Simulation summary

With optPBE-vdW, we obtain for HfSn2S6 [R-3] a cell volume per atom of 24.2 Å3/atom.
Experiment gives CdSiAs2 (I-42d) a formation enthalpy of -74.5 kJ/mol. Calculations on chalcopyrite cadmium silicon diarsenide with DFT (PBEsol) yield a heat of formation of -0.10 eV/atom.